At the LDA level, Te replacing P (Te_P) (6-fold site) in CsRbAuP in Amm2 (1 out of 8) shows a computed largest spacing between adjacent energy levels near the Fermi level of 0.532 eV and a computed electronic gap between occupied and empty levels of 0.000 eV.